Calculated properties

Q: What does r2SCAN meta-GGA give for LaYRh<sub>2</sub>In<sub>4</sub> (Amm2, No. 38)?
A: The interband contribution to ε<sub>2</sub> at 3 eV is 15 and the interband contribution to ε<sub>2</sub> at 5 eV is 8.7.